Relaxed structures from a DFT study of interstitial H near the interface of HfO2 on GaAs(110)

They can include metastable forms and reference structures, such as a clean host or a free molecule. Learned potentials proposed many of the starting structures, and made any amorphous part.

A periodic cell (As48Ga48H5Hf39O78, charge +1), relaxed in r2SCAN:
218
Lattice="11.3358 0 0 0 12.0234 0 -0.0142 0.5917 27.5038" pbc="T T T"
As 6.818 11.764 0.032
Ga 8.438 2.647 0.183
As 1.25 0.093 0.294
As 6.838 4.444 0.307
Ga 2.821 2.039 0.43
As 1.304 4.025 0.412
Ga 8.718 10.271 0.5
Ga 8.519 6.174 0.636
Ga 2.644 10.13 0.569
As 1.272 8.067 0.71
As 7.3 8.277 0.682
Ga 2.606 6.019 0.784
As 9.823 2.146 2.234
Ga 5.751 0.109 2.296
Ga 0.04 0.171 2.392
As 4.273 2.091 2.422
As 4.249 10.174 2.409
Ga 5.63 4.148 2.46
Ga 11.322 4.092 2.453
As 4.281 6.171 2.51
Ga 5.665 8.193 2.541
As 9.943 6.122 2.574
As 9.952 10.223 2.574
Ga 11.259 8.176 2.703
Ga 8.466 2.144 4.34
As 7.061 0.14 4.376
As 1.409 0.192 4.439
As 1.443 4.124 4.422
As 7.058 4.14 4.443
Ga 2.827 10.204 4.443
Ga 2.902 2.136 4.461
Ga 8.463 6.14 4.523
Ga 2.832 6.161 4.506
As 7.085 8.172 4.515
Ga 8.48 10.191 4.527
As 1.439 8.176 4.577
As 9.908 2.162 6.345
Ga 5.665 0.154 6.402
Ga 0.006 4.156 6.414
As 4.234 10.189 6.447
Ga -0.003 0.169 6.469
As 4.254 2.149 6.487
Ga 5.658 4.154 6.473
As 4.257 6.165 6.497
As 9.917 6.159 6.481
Ga 5.652 8.186 6.5
As 9.928 10.179 6.502
Ga 11.329 8.17 6.554
Ga 8.493 2.169 8.37
As 1.441 4.173 8.392
As 7.099 12.17 8.379
Ga 2.825 2.152 8.488
As 7.072 4.166 8.465
Ga 2.848 6.178 8.515
Ga 8.489 6.173 8.48
As 1.431 8.17 8.524
As 7.077 8.189 8.488
Ga 2.816 10.199 8.466
Ga 8.524 10.173 8.518
As 1.391 12.191 8.496
As 9.961 2.195 10.339
Ga 0.047 4.191 10.38
Ga 5.658 12.183 10.356
As 4.224 2.146 10.493
Ga 5.612 4.168 10.457
As 4.247 6.199 10.533
As 9.918 6.165 10.462
Ga 0.038 8.135 10.544
Ga 5.63 8.227 10.473
As 4.186 10.211 10.48
As 9.982 10.152 10.518
Ga 0.004 12.2 10.553
As 7.266 12.183 12.211
Ga 8.481 2.275 12.258
As 1.508 4.166 12.34
As 7.018 4.191 12.444
Ga 8.37 6.212 12.367
As 7.012 8.227 12.468
Ga 8.554 10.12 12.506
Ga 2.727 10.209 12.507
Ga 2.894 2.129 12.594
As 1.448 8.114 12.573
As 1.354 12.23 12.642
Ga 2.955 6.139 12.662
Ga 5.662 12.107 13.934
As 10.001 2.335 14.207
Ga 11.308 4.493 14.156
As 9.665 6.246 14.408
Ga 11.171 8.2 14.415
As 4.147 10.234 14.42
Ga 5.684 4.166 14.53
Ga 5.638 8.252 14.521
As 4.332 2.07 14.573
Ga 11.117 12.23 14.628
As 9.784 10.197 14.681
As 4.288 6.188 14.761
H 8.943 2.387 15.29
O 1.148 5.048 15.432
O 6.49 11.692 15.591
H 6.587 8.481 15.739
O 7.024 4.143 15.953
O 0.411 8.026 16.306
O 0.089 0.737 16.51
Hf 4.38 11.948 16.615
Hf 8.333 5.632 16.726
Hf 1.574 6.266 16.81
O 8.669 7.925 17.204
O 9.074 3.841 17.302
Hf 10.253 9.09 17.315
O 6.538 6.325 17.43
Hf 7.246 11.633 17.374
O 3.098 1.209 17.475
O 5.871 1.218 17.46
O 2.745 10.773 17.475
Hf 10.404 2.354 17.633
Hf 6.94 2.888 17.615
O 3.247 7.512 17.627
O 8.547 1.331 17.692
O 2.902 4.936 17.698
O 5.391 10.534 17.782
O 8.99 10.679 17.818
O 5.109 3.805 17.861
O 0.255 5.553 18.049
Hf 4.644 5.966 18.001
Hf 1.308 12.214 18.054
O 1.095 2.488 18.197
Hf 3.224 3.043 18.374
Hf 3.717 9.32 18.468
O 8.732 5.983 18.732
O 0.087 10.448 18.661
Hf 7.439 7.604 18.912
O 10.649 7.968 19.041
O 10.824 0.964 19.131
O 5.29 7.789 19.231
O 7.261 11.829 19.486
Hf 10.562 5.964 19.631
Hf 9.334 11.729 19.593
O 7.175 3.249 19.656
O 10.433 3.486 19.671
O 2.17 9.091 19.857
O 7.702 9.303 19.89
O 1.941 0.693 19.987
O 4.359 2.157 20.045
O 2.272 3.766 20.045
O 4.912 5.254 19.985
O 4.208 10.407 20.217
Hf 0.734 2.432 20.426
Hf 0.178 9.19 20.353
Hf 6.287 10.516 20.634
O 7.266 6.84 20.811
Hf 8.795 3.413 20.922
O 8.941 1.279 20.983
Hf 5.54 3.477 20.954
O 0.689 6.402 21.038
O 10.145 10.633 21.076
Hf 3.506 0.6 21.235
O 9.421 5.306 21.217
Hf 5.275 6.835 21.237
Hf 2.292 5.181 21.544
O 3.304 7.092 21.45
O 5.441 12.134 21.621
O 10.063 8.063 21.662
Hf 3.136 9.189 21.732
O 5.304 8.858 21.873
O 0.176 1.301 22.085
O 0.92 3.713 22.11
O 7.233 4.356 22.116
O 4.12 4.277 22.247
O 1.152 8.953 22.226
O 7.552 10.882 22.339
O 2.915 1.871 22.597
Hf 8.194 6.283 22.556
O 3.077 11.076 22.58
O 5.97 2.338 22.719
Hf 9.212 9.597 22.72
Hf 9.682 0.919 22.868
O 9.339 3.017 22.864
Hf 0.23 7.272 23.034
O 5.889 6.522 23.166
O 7.758 8.286 23.324
O 1.81 5.916 23.37
Hf 6.288 12.287 23.406
O 10.014 6.084 23.583
Hf 0.971 2.431 23.737
O 10.046 11.16 23.796
Hf 5.823 8.672 23.901
O 3.549 8.831 23.94
Hf 4.244 3.049 23.961
Hf 7.599 3.206 23.983
O 7.929 1.165 24.081
O 10.269 8.617 24.163
O 5.56 10.618 24.31
O 4.619 0.972 24.502
O 7.843 5.332 24.471
O 10.736 1.467 24.618
Hf 3.44 11.4 24.562
O 1.736 12.445 24.678
O 2.449 3.224 24.844
O 4.027 5.06 24.773
O 0.213 4.242 24.861
O 5.944 3.55 25.03
Hf 5.837 5.707 25.153
O 0.885 7.276 25.161
Hf 9.863 5.137 25.335
Hf 2.054 5.266 25.266
O 0.967 9.879 25.333
Hf 11.316 11.683 25.387
O 5.705 7.637 25.554
Hf 2.563 8.546 25.653
O 8.882 3.431 25.842
Hf 10.739 8.582 26.063
O 3.426 10.315 26.317
O 3.117 6.777 26.422
O 9.734 6.8 26.563
O 10.001 10.43 26.597
H 3.882 2.605 26.8
H 6.412 8.819 26.969
H 7.468 1.745 27.369

A periodic cell (As48Ga48H5Hf39O78, net moment 1 μB), relaxed in r2SCAN:
218
Lattice="11.3358 0 0 0 12.0234 0 -0.0142 0.5917 27.5038" pbc="T T T"
As 7.193 0.263 0.051
Ga 8.559 2.373 0.2
As 1.249 0.097 0.316
As 6.933 4.364 0.267
As 1.332 4.037 0.433
Ga 2.833 2.037 0.459
Ga 8.717 10.408 0.495
Ga 8.494 6.193 0.612
Ga 2.674 10.148 0.582
As 1.319 8.06 0.709
As 7.349 8.366 0.661
Ga 2.67 6.004 0.789
Ga 5.91 0.221 2.205
As 4.323 2.123 2.422
As 9.901 2.154 2.396
Ga 5.697 4.171 2.404
As 4.343 10.268 2.371
Ga 0.072 0.21 2.46
Ga 0.013 4.086 2.5
As 9.956 6.127 2.55
As 4.358 6.212 2.502
Ga 5.718 8.259 2.511
As 9.995 10.243 2.565
Ga 11.272 8.178 2.697
As 7.111 0.172 4.379
Ga 8.56 2.15 4.428
As 7.107 4.138 4.43
As 1.509 4.17 4.435
Ga 2.913 10.236 4.416
As 1.484 0.202 4.466
Ga 2.949 2.166 4.458
Ga 2.898 6.196 4.498
Ga 8.494 6.15 4.507
As 7.129 8.196 4.504
Ga 8.527 10.219 4.514
As 1.496 8.209 4.552
Ga 5.714 0.167 6.39
As 9.966 2.185 6.436
Ga 0.06 4.181 6.418
As 4.286 10.198 6.449
Ga 0.05 0.186 6.478
As 4.303 2.166 6.488
Ga 5.709 4.17 6.452
As 4.311 6.186 6.503
As 9.959 6.18 6.469
Ga 0.042 8.192 6.53
Ga 5.708 8.202 6.493
As 9.973 10.2 6.499
Ga 8.538 2.182 8.42
As 1.485 4.19 8.404
As 7.139 12.183 8.386
Ga 2.868 2.164 8.48
As 7.112 4.178 8.463
Ga 2.892 6.192 8.512
Ga 8.534 6.183 8.468
As 1.467 8.18 8.518
As 7.125 8.2 8.489
Ga 2.859 10.205 8.458
Ga 8.568 10.188 8.51
As 1.437 12.199 8.51
As 9.997 2.202 10.389
Ga 0.083 4.198 10.383
Ga 5.646 4.178 10.446
Ga 5.692 12.187 10.352
As 4.259 2.153 10.493
As 4.28 6.208 10.542
As 9.949 6.17 10.464
Ga 0.069 8.139 10.535
Ga 5.67 8.23 10.466
As 4.222 10.211 10.479
As 10.014 10.158 10.521
Ga 0.041 12.203 10.555
As 7.288 12.184 12.224
Ga 8.504 2.277 12.29
As 1.539 4.169 12.347
As 7.041 4.194 12.444
Ga 8.4 6.212 12.367
As 7.04 8.228 12.471
Ga 8.581 10.121 12.502
Ga 2.752 10.198 12.494
Ga 2.921 2.129 12.586
As 1.465 8.109 12.577
As 1.387 12.223 12.644
Ga 2.984 6.144 12.669
Ga 5.665 12.1 13.931
As 10.037 2.33 14.231
Ga 0 4.495 14.159
As 9.678 6.233 14.421
Ga 11.18 8.193 14.416
As 4.157 10.221 14.416
Ga 5.695 4.165 14.517
Ga 5.665 8.252 14.524
As 4.344 2.067 14.572
Ga 11.139 12.209 14.612
As 9.797 10.185 14.682
As 4.314 6.188 14.773
H 9.002 2.365 15.339
O 1.174 5.061 15.431
O 6.478 11.679 15.592
H 6.607 8.491 15.747
O 7.021 4.133 15.946
O 0.4 8.028 16.323
O 0.076 0.703 16.503
Hf 4.358 11.932 16.609
Hf 8.324 5.618 16.737
Hf 1.548 6.267 16.833
O 8.659 7.881 17.216
O 9.054 3.824 17.311
Hf 10.229 9.062 17.331
O 6.522 6.304 17.43
Hf 7.223 11.618 17.375
O 3.068 1.192 17.462
O 5.838 1.198 17.462
O 2.711 10.752 17.471
Hf 10.379 2.327 17.605
Hf 6.905 2.869 17.595
O 3.218 7.505 17.63
O 8.518 1.313 17.66
O 2.871 4.934 17.72
O 5.074 3.79 17.834
O 5.356 10.519 17.779
O 8.963 10.652 17.79
O 0.209 5.547 18.043
Hf 4.622 5.958 17.992
Hf 1.286 12.195 18.047
O 1.069 2.476 18.18
Hf 3.19 3.03 18.367
Hf 3.688 9.309 18.476
O 0.024 10.433 18.699
O 8.695 5.946 18.758
Hf 7.408 7.572 18.93
O 10.801 0.948 19.108
O 10.614 7.941 19.065
O 5.265 7.779 19.223
O 7.252 11.792 19.478
O 7.128 3.216 19.63
Hf 10.53 5.933 19.648
Hf 9.335 11.681 19.576
O 10.416 3.48 19.656
O 2.126 9.084 19.865
O 7.687 9.283 19.874
O 1.915 0.679 19.972
O 4.321 2.144 20.025
O 2.235 3.752 20.043
O 4.908 5.241 19.97
O 4.174 10.403 20.216
Hf 0.705 2.413 20.42
Hf 0.139 9.151 20.391
Hf 6.268 10.488 20.628
O 7.232 6.834 20.835
O 8.925 1.244 20.922
Hf 8.765 3.392 20.866
Hf 5.501 3.468 20.938
O 0.642 6.381 21.057
O 10.108 10.611 21.106
Hf 3.481 0.565 21.21
O 9.395 5.28 21.239
Hf 5.236 6.81 21.257
O 3.26 7.066 21.431
Hf 2.24 5.164 21.552
O 5.427 12.133 21.592
O 10.017 8.023 21.697
Hf 3.091 9.16 21.741
O 5.264 8.842 21.861
O 0.154 1.268 22.064
O 0.864 3.692 22.105
O 7.201 4.338 22.076
O 4.067 4.268 22.225
O 1.116 8.892 22.244
O 7.5 10.828 22.334
O 2.875 1.858 22.561
Hf 8.155 6.256 22.586
O 3.028 11.059 22.557
O 5.878 2.357 22.721
Hf 9.653 0.845 22.813
O 9.307 2.952 22.778
Hf 9.172 9.557 22.751
Hf 0.164 7.214 23.09
O 5.792 6.532 23.183
O 7.72 8.251 23.35
O 1.785 5.873 23.394
Hf 6.226 12.262 23.397
Hf 0.892 2.407 23.737
O 9.94 6.033 23.668
O 10.006 11.119 23.801
Hf 4.152 2.974 23.901
Hf 7.631 3.181 23.905
Hf 5.78 8.655 23.892
O 3.514 8.826 23.937
O 7.893 1.12 23.965
O 10.249 8.588 24.187
O 5.514 10.6 24.298
O 4.546 0.93 24.473
O 7.671 5.313 24.464
O 10.673 1.423 24.578
Hf 3.363 11.353 24.557
O 1.695 12.452 24.655
O 2.393 3.183 24.823
O 4.075 4.923 24.801
O 0.176 4.212 24.903
O 5.921 3.262 25.176
O 0.88 7.265 25.176
Hf 2.048 5.213 25.29
Hf 5.801 5.745 25.27
O 0.973 9.884 25.306
Hf 9.795 5.015 25.441
Hf 11.285 11.658 25.395
O 8.803 3.321 25.533
O 5.678 7.652 25.574
Hf 2.544 8.518 25.675
H 5.92 2.827 26.047
Hf 10.726 8.558 26.095
O 3.421 10.295 26.312
O 3.153 6.726 26.376
O 9.692 6.826 26.556
O 10.022 10.425 26.608
H 3.872 2.596 26.796
H 6.424 8.965 26.976

A periodic cell (As48Ga48H5Hf39O78, net moment 1 μB), relaxed in r2SCAN:
218
Lattice="11.3358 0 0 0 12.0234 0 -0.0142 0.5917 27.5038" pbc="T T T"
As 7.11 0.068 0.019
Ga 8.328 2.187 0.112
As 1.278 0.056 0.325
Ga 2.883 1.981 0.414
As 1.414 3.98 0.432
As 7.118 4.292 0.402
Ga 8.731 10.323 0.506
Ga 2.672 10.09 0.566
Ga 2.78 5.93 0.723
Ga 8.641 6.121 0.693
As 1.357 7.992 0.715
As 7.415 8.245 0.672
Ga 5.898 0.148 2.2
As 9.908 2.124 2.226
Ga 0.088 0.17 2.428
As 4.367 2.094 2.402
Ga 0.068 4.039 2.443
Ga 5.769 4.125 2.422
As 4.362 10.201 2.353
As 4.407 6.159 2.494
Ga 5.762 8.198 2.496
As 10.072 6.109 2.622
As 10.022 10.204 2.573
Ga 0.019 8.17 2.696
Ga 8.586 2.12 4.309
As 7.141 0.139 4.354
As 1.51 0.179 4.445
Ga 2.997 2.128 4.428
As 1.537 4.122 4.416
Ga 2.953 10.204 4.398
As 7.147 4.118 4.459
Ga 2.935 6.15 4.464
Ga 8.545 6.12 4.517
As 7.163 8.164 4.501
Ga 8.561 10.181 4.511
As 1.55 8.185 4.569
Ga 5.757 0.149 6.374
As 9.989 2.161 6.351
Ga 0.093 4.151 6.393
As 4.32 10.19 6.437
Ga 0.088 0.16 6.457
As 4.333 2.147 6.476
Ga 5.747 4.141 6.463
As 4.335 6.163 6.489
As 9.998 6.163 6.484
Ga 0.085 8.168 6.532
Ga 5.737 8.175 6.478
As 10.004 10.18 6.497
Ga 8.573 2.165 8.362
As 1.507 4.177 8.39
Ga 2.894 10.193 8.448
As 7.167 12.176 8.373
Ga 2.9 2.148 8.468
As 7.142 4.17 8.471
Ga 2.922 6.173 8.499
Ga 8.566 6.172 8.472
As 1.495 8.175 8.528
As 7.146 8.193 8.48
Ga 8.6 10.171 8.507
As 1.46 12.193 8.502
As 10.02 2.2 10.344
Ga 5.721 12.183 10.348
Ga 0.11 4.192 10.375
As 4.278 2.151 10.485
Ga 5.672 4.167 10.453
As 4.299 6.206 10.532
As 9.972 6.17 10.467
Ga 0.097 8.135 10.549
Ga 5.692 8.224 10.459
As 4.242 10.215 10.476
As 10.034 10.16 10.519
Ga 0.071 12.197 10.557
As 7.307 12.192 12.213
Ga 8.535 2.278 12.261
As 1.554 4.176 12.341
As 7.062 4.193 12.444
Ga 8.417 6.212 12.369
As 7.059 8.236 12.459
Ga 8.602 10.128 12.509
Ga 2.771 10.205 12.504
Ga 2.936 2.128 12.584
As 1.479 8.119 12.59
Ga 3.005 6.146 12.67
As 1.393 12.231 12.658
Ga 5.697 12.104 13.941
As 10.045 2.358 14.206
Ga 0.015 4.52 14.158
As 9.681 6.247 14.419
Ga 11.183 8.203 14.436
As 4.188 10.232 14.411
Ga 5.713 4.162 14.529
Ga 5.679 8.248 14.512
As 4.363 2.069 14.555
Ga 11.126 12.239 14.649
As 9.802 10.204 14.678
As 4.337 6.189 14.751
H 8.998 2.42 15.298
O 1.193 5.129 15.405
O 6.513 11.707 15.588
H 6.633 8.487 15.72
O 7.017 4.133 15.953
O 0.381 8.048 16.325
O 0.049 0.732 16.52
Hf 4.342 11.96 16.628
Hf 8.31 5.643 16.748
Hf 1.516 6.282 16.87
O 8.639 7.918 17.207
O 9.04 3.845 17.318
O 6.503 6.315 17.418
Hf 10.22 9.094 17.354
Hf 7.213 11.636 17.393
O 3.042 1.218 17.461
O 5.818 1.216 17.462
O 2.709 10.778 17.464
Hf 6.893 2.889 17.629
O 3.194 7.508 17.617
O 8.487 1.342 17.686
Hf 10.351 2.354 17.677
O 2.847 4.942 17.722
O 5.051 3.8 17.828
O 5.346 10.535 17.752
O 8.963 10.693 17.828
O 0.157 5.535 18.035
Hf 4.608 5.959 17.999
Hf 1.258 12.199 18.07
O 1.037 2.478 18.21
Hf 3.169 3.04 18.393
Hf 3.677 9.319 18.47
O 8.673 5.979 18.743
O 0.071 10.423 18.66
Hf 7.388 7.611 18.925
O 10.761 0.942 19.145
O 10.598 7.953 19.056
O 5.25 7.807 19.187
O 7.198 11.83 19.492
Hf 9.262 11.724 19.646
O 7.125 3.246 19.659
O 10.375 3.48 19.696
Hf 10.491 5.938 19.659
O 2.132 9.081 19.855
O 7.666 9.322 19.873
O 1.889 0.687 19.991
O 4.304 2.158 20.033
O 2.199 3.764 20.049
O 4.892 5.251 19.959
O 4.164 10.42 20.198
Hf 0.139 9.167 20.38
Hf 0.677 2.418 20.459
Hf 6.238 10.503 20.664
O 7.225 6.854 20.806
O 8.883 1.276 21.001
Hf 8.73 3.424 20.965
Hf 5.487 3.476 20.969
O 0.622 6.405 21.027
O 10.119 10.621 21.084
Hf 3.46 0.595 21.238
O 9.341 5.315 21.245
Hf 5.228 6.84 21.231
O 3.247 7.077 21.423
Hf 2.229 5.187 21.545
O 5.394 12.13 21.626
O 10.029 8.083 21.675
Hf 3.097 9.175 21.733
O 5.255 8.866 21.85
O 0.096 1.301 22.107
O 0.851 3.707 22.119
O 7.152 4.349 22.124
O 4.038 4.266 22.202
O 1.115 8.919 22.237
O 7.537 10.906 22.322
O 2.842 1.864 22.585
Hf 8.056 6.273 22.627
O 3.018 11.066 22.566
O 5.878 2.341 22.727
Hf 9.166 9.598 22.742
Hf 9.594 0.925 22.908
O 9.25 3.016 22.894
O 5.845 6.556 23.098
Hf 0.136 7.251 23.053
O 7.711 8.297 23.336
O 1.709 5.896 23.356
Hf 6.224 12.266 23.425
O 9.903 6.084 23.623
Hf 0.895 2.431 23.757
O 9.998 11.161 23.816
Hf 4.172 3.061 23.944
Hf 5.759 8.559 23.926
O 3.508 8.787 23.907
Hf 7.501 3.227 24.042
O 7.851 1.16 24.087
O 10.208 8.616 24.194
O 5.506 10.569 24.262
O 4.558 0.953 24.495
O 7.731 5.309 24.541
Hf 3.39 11.395 24.549
O 10.674 1.462 24.646
O 3.937 5.05 24.664
O 1.684 12.443 24.672
O 2.38 3.2 24.86
O 0.129 4.241 24.892
O 5.828 3.488 25.095
O 0.841 7.288 25.142
Hf 1.999 5.252 25.253
O 0.93 9.881 25.325
Hf 9.738 5.089 25.366
Hf 11.277 11.68 25.403
Hf 5.624 5.568 25.584
O 5.702 7.567 25.595
Hf 2.513 8.554 25.614
O 8.795 3.338 25.791
Hf 10.725 8.567 26.081
O 3.073 6.791 26.334
O 3.408 10.305 26.291
O 9.773 6.764 26.585
O 10.018 10.426 26.626
H 3.904 2.436 26.768
H 6.529 8.738 26.958
H 4.667 5.156 27.142

A periodic cell (As48Ga48H5Hf39O78, net moment 1 μB), relaxed in r2SCAN:
218
Lattice="11.3358 0 0 0 12.0234 0 -0.0142 0.5917 27.5038" pbc="T T T"
As 7.046 0.014 0.013
As 1.253 0.095 0.339
Ga 2.849 2.033 0.45
As 1.338 4.017 0.445
Ga 8.678 10.302 0.513
As 7.296 4.05 0.624
Ga 2.672 10.146 0.596
Ga 8.587 6.139 0.682
As 1.305 8.063 0.724
As 7.349 8.223 0.687
Ga 2.64 6.008 0.798
Ga 5.89 0.136 2.223
As 4.32 2.057 2.441
As 9.87 2.128 2.372
As 4.332 10.194 2.397
Ga 0.057 0.193 2.473
Ga 0.029 4.031 2.51
Ga 5.702 4.085 2.545
As 4.366 6.137 2.493
Ga 5.713 8.184 2.538
As 10.015 6.096 2.615
As 9.982 10.213 2.574
Ga 11.29 8.175 2.727
As 7.112 0.138 4.388
Ga 8.573 2.111 4.44
Ga 2.91 10.185 4.439
As 1.475 0.151 4.48
Ga 2.949 2.107 4.477
As 1.514 4.111 4.453
As 7.126 4.101 4.526
Ga 2.906 6.136 4.502
Ga 8.504 6.122 4.54
As 7.131 8.159 4.524
Ga 8.526 10.186 4.528
As 1.509 8.159 4.577
Ga 5.72 0.137 6.402
Ga 0.062 4.142 6.434
Ga 0.054 0.146 6.497
As 4.304 2.13 6.507
As 9.973 2.144 6.452
Ga 5.703 4.139 6.515
As 9.967 6.144 6.498
As 4.309 6.155 6.518
Ga 0.049 8.154 6.549
Ga 5.707 8.171 6.51
As 4.29 10.171 6.466
As 9.975 10.161 6.511
Ga 8.542 2.154 8.435
As 1.489 4.165 8.415
As 7.144 12.157 8.396
Ga 2.868 2.137 8.495
As 7.118 4.152 8.504
Ga 2.891 6.171 8.526
Ga 8.534 6.159 8.489
As 1.471 8.16 8.536
As 7.125 8.175 8.503
Ga 2.864 10.183 8.474
Ga 8.571 10.16 8.521
As 1.439 12.173 8.527
As 10.001 2.186 10.401
Ga 0.085 4.183 10.391
Ga 5.696 12.173 10.361
As 4.261 2.136 10.504
Ga 5.644 4.162 10.473
As 9.954 6.156 10.478
Ga 0.072 8.126 10.549
Ga 5.67 8.216 10.479
As 10.016 10.143 10.53
As 4.226 10.198 10.494
As 4.28 6.194 10.556
Ga 0.043 12.187 10.57
As 7.289 12.181 12.23
Ga 8.508 2.272 12.3
As 1.542 4.161 12.35
Ga 8.399 6.207 12.374
As 7.045 4.187 12.459
As 7.043 8.224 12.478
Ga 8.578 10.12 12.505
Ga 2.757 10.194 12.509
Ga 2.92 2.12 12.592
As 1.469 8.107 12.587
Ga 2.981 6.139 12.683
As 1.388 12.216 12.657
Ga 5.667 12.1 13.937
As 10.04 2.341 14.238
Ga 0.002 4.505 14.156
As 9.683 6.244 14.419
Ga 11.178 8.208 14.416
As 4.16 10.224 14.431
Ga 5.695 4.165 14.522
Ga 5.67 8.259 14.529
As 4.345 2.067 14.573
Ga 11.139 12.223 14.625
As 9.796 10.2 14.679
As 4.327 6.191 14.777
H 9.008 2.375 15.348
O 1.195 5.104 15.397
O 6.483 11.696 15.596
H 6.609 8.504 15.752
O 7.021 4.144 15.946
O 0.398 8.054 16.316
O 0.069 0.721 16.511
Hf 4.354 11.961 16.616
Hf 8.321 5.635 16.722
Hf 1.54 6.292 16.82
O 8.653 7.93 17.189
O 9.048 3.848 17.312
Hf 10.229 9.104 17.317
O 6.519 6.331 17.412
Hf 7.221 11.644 17.381
O 3.064 1.217 17.471
O 5.832 1.222 17.462
O 2.705 10.78 17.464
Hf 10.37 2.353 17.622
Hf 6.901 2.894 17.604
O 3.208 7.525 17.613
O 8.507 1.343 17.666
O 2.856 4.954 17.706
O 5.062 3.813 17.817
O 5.353 10.548 17.789
O 8.967 10.693 17.802
O 0.187 5.548 18.002
Hf 4.611 5.972 17.952
Hf 1.278 12.219 18.056
O 1.059 2.493 18.186
Hf 3.18 3.057 18.372
Hf 3.671 9.333 18.465
O 8.697 5.992 18.727
O 0.042 10.449 18.682
Hf 7.412 7.618 18.887
O 10.604 7.964 19.04
O 10.788 0.966 19.119
O 5.256 7.814 19.197
O 7.239 11.842 19.483
O 7.123 3.251 19.634
Hf 10.53 5.954 19.614
Hf 9.312 11.719 19.599
O 10.4 3.493 19.657
O 7.665 9.324 19.85
O 4.88 5.273 19.941
O 2.122 9.096 19.854
O 1.902 0.705 19.984
O 4.307 2.18 20.026
O 2.214 3.786 20.037
O 4.155 10.419 20.206
Hf 0.692 2.44 20.43
Hf 0.132 9.173 20.366
Hf 6.245 10.524 20.614
O 7.225 6.87 20.788
Hf 8.751 3.419 20.894
Hf 5.495 3.497 20.945
O 8.913 1.277 20.955
O 0.643 6.437 21.015
O 10.105 10.626 21.092
Hf 3.464 0.621 21.231
O 9.388 5.312 21.195
Hf 5.222 6.868 21.169
O 3.258 7.109 21.437
Hf 2.231 5.201 21.543
O 5.399 12.141 21.59
O 9.998 8.062 21.686
Hf 3.087 9.209 21.736
O 5.26 8.886 21.849
O 0.137 1.307 22.081
O 0.86 3.727 22.104
O 7.187 4.386 22.08
O 4.06 4.3 22.21
O 1.104 8.96 22.23
O 7.494 10.877 22.328
Hf 8.174 6.311 22.524
O 2.851 1.894 22.577
O 3.033 11.098 22.576
O 5.876 2.351 22.674
Hf 9.165 9.61 22.746
O 9.291 3.019 22.807
Hf 9.637 0.924 22.857
O 5.793 6.56 23.111
Hf 0.175 7.283 23.057
O 7.702 8.297 23.311
O 1.73 5.915 23.362
Hf 6.224 12.314 23.384
O 9.976 6.07 23.577
Hf 0.912 2.446 23.741
O 9.988 11.173 23.816
Hf 4.178 3.07 23.934
Hf 5.77 8.724 23.877
O 3.51 8.842 23.927
O 7.871 1.183 24.014
Hf 7.566 3.237 23.959
O 10.22 8.618 24.189
O 5.504 10.652 24.301
O 7.759 5.42 24.43
O 4.561 0.999 24.483
O 10.679 1.479 24.605
Hf 3.377 11.431 24.569
O 3.935 5.089 24.7
O 1.68 12.476 24.678
O 2.394 3.233 24.843
O 0.153 4.251 24.889
O 5.877 3.622 24.967
Hf 5.747 5.764 24.99
O 0.866 7.301 25.157
Hf 9.778 5.12 25.334
Hf 1.99 5.277 25.28
O 0.936 9.905 25.339
Hf 11.263 11.708 25.424
O 5.675 7.659 25.521
O 8.768 3.429 25.612
Hf 2.536 8.563 25.666
Hf 10.722 8.592 26.089
O 3.406 10.333 26.306
O 3.098 6.782 26.407
O 9.728 6.794 26.572
O 9.996 10.429 26.617
H 3.889 2.614 26.796
H 6.458 8.752 26.979
H 6.207 5.055 27.085
Ga 8.722 2.438 27.481
